Compound & Space group & Case & Theory & Result & experiment \\
\hline
Mg$_3$S$_2$Se & P6$_3$mc & at 2 gigapascals & DFT-HSE06 & strong-absorption onset (α = 10 μm⁻¹) 5.463 eV; 589 nm reflectivity 12.19 %; real refractive index (589 nm) 2.073; 589 nm extinction coefficient 0.000; real refractive index (193 nm) 3.069; 193 nm extinction coefficient 1.102 & - \\
GeZrO3 & Pm-3m & - & rev-vdW-DF2+U & strong-absorption onset (α = 10 μm⁻¹) 2.498 eV; 589 nm reflectivity 30.82 %; real refractive index (589 nm) 3.474; 589 nm extinction coefficient 0.266; real refractive index (193 nm) 1.480; 193 nm extinction coefficient 1.524 & - \\
magnesium copper gallium selenide Mg$_2$CuGaSe$_4$ & I-4 & - & DFT-PBEsol & strong-absorption onset (α = 10 μm⁻¹) 2.096 eV; 589 nm reflectivity 28.11 %; real refractive index (589 nm) 3.176; 589 nm extinction coefficient 0.482; real refractive index (193 nm) 2.049; 193 nm extinction coefficient 2.177 & - \\
CsKGe$_2$As$_2$ & P3m1 & - & DFT-r2SCAN & strong-absorption onset (α = 10 μm⁻¹) 1.805 eV; 589 nm reflectivity 34.81 %; real refractive index (589 nm) 3.646; 589 nm extinction coefficient 0.887; real refractive index (193 nm) 1.179; 193 nm extinction coefficient 1.993 & - \\
Mg$_2$Ti$_2$Ir$_2$InAl & P-4m2 & +0.5% isotropic strain within the (001) plane & HSEsol & strong-absorption onset (α = 10 μm⁻¹) 1.880 eV; 589 nm reflectivity 53.71 %; real refractive index (589 nm) 6.152; 589 nm extinction coefficient 1.418; real refractive index (193 nm) 1.572; 193 nm extinction coefficient 2.672 & - \\
cesium thallium selenide CsTlSe & P4/nmm & - & M08-HX & strong-absorption onset (α = 10 μm⁻¹) 4.124 eV; 589 nm reflectivity 15.19 %; real refractive index (589 nm) 2.278; 589 nm extinction coefficient 0.000; real refractive index (193 nm) 1.846; 193 nm extinction coefficient 2.289 & - \\
NaHSe & C2/m & - & r²SCAN+D3(BJ) & strong-absorption onset (α = 10 μm⁻¹) 4.223 eV; 589 nm reflectivity 9.262 %; real refractive index (589 nm) 1.875; 589 nm extinction coefficient 0.000; real refractive index (193 nm) 1.778 & - \\
yavapaiite-type SrGeP$_2$O$_8$ & C2/m & +1.2% isotropic strain within the (001) plane & DD-r²SCANH & strong-absorption onset (α = 10 μm⁻¹) 9.485 eV; 589 nm reflectivity 4.839 %; real refractive index (589 nm) 1.564; 589 nm extinction coefficient 0.000; real refractive index (193 nm) 1.649; 193 nm extinction coefficient 0.000 & - \\
zinc magnesium tungsten oxide Zn$_2$MgWO$_6$ & P2$_1$/c & - & DFT-HSE06 & strong-absorption onset (α = 10 μm⁻¹) 4.422 eV; 589 nm reflectivity 14.94 %; real refractive index (589 nm) 2.260; 589 nm extinction coefficient 0.000; real refractive index (193 nm) 1.522; 193 nm extinction coefficient 1.205 & - \\
beta-MoSi2 & P6222 & -1.5% uniaxial strain along [11-20] & DFT-HSE06 & strong-absorption onset (α = 10 μm⁻¹) 1.727 eV; 589 nm reflectivity 50.20 %; real refractive index (589 nm) 5.637; 589 nm extinction coefficient 1.108; real refractive index (193 nm) 3.208; 193 nm extinction coefficient 3.420 & unstrained MoSi2 (C11b, I4/mmm): refractive index 4.755 (single crystal, at 590.4 nm, along c, ellipsometry) \\
Mg$_2$InSbO$_6$ & R3 & +2% uniaxial deformation along [0001] & LAK & strong-absorption onset (α = 10 μm⁻¹) 4.252 eV; 589 nm reflectivity 9.684 %; real refractive index (589 nm) 1.904; 589 nm extinction coefficient 0.000; real refractive index (193 nm) 2.052; 193 nm extinction coefficient 0.485 & - \\
Ag$_4$C$_4$N$_4$Te$_3$S & Pm & +3% isotropic strain within the (001) plane & DFT-PBEsol & strong-absorption onset (α = 10 μm⁻¹) 2.624 eV; 589 nm reflectivity 19.57 %; real refractive index (589 nm) 2.575; real refractive index (193 nm) 1.666; 193 nm extinction coefficient 1.036 & - \\
CsKSF$_6$ & P312 & - & DFT-r2SCAN & strong-absorption onset (α = 10 μm⁻¹) 4.370 eV; 589 nm reflectivity 5.494 %; real refractive index (589 nm) 1.612; 589 nm extinction coefficient 0.000; real refractive index (193 nm) 1.505; 193 nm extinction coefficient 0.004 & - \\
calcium zirconium trioxide & Amm2 & - & DFT-PBEsol & strong-absorption onset (α = 10 μm⁻¹) 4.657 eV; 589 nm reflectivity 13.57 %; real refractive index (589 nm) 2.166; 589 nm extinction coefficient 0.000; real refractive index (193 nm) 2.287; 193 nm extinction coefficient 1.623 & CaZrO3 (orthorhombic perovskite, Pnma): refractive index 2.05 (at 589 nm, least principal value) \\
magnesium zinc carbide MgZnC & P-43m & - & DFT-PBEsol & strong-absorption onset (α = 10 μm⁻¹) 2.262 eV; 589 nm reflectivity 32.75 %; real refractive index (589 nm) 3.631; 589 nm extinction coefficient 0.390; real refractive index (193 nm) 2.101; 193 nm extinction coefficient 2.855 & - \\
PbZn5S4Te2 & R3 & - & DFT-HSE06 & strong-absorption onset (α = 10 μm⁻¹) 3.461 eV; 589 nm reflectivity 19.92 %; real refractive index (589 nm) 2.612; 589 nm extinction coefficient 0.000; real refractive index (193 nm) 2.293; 193 nm extinction coefficient 1.876 & - \\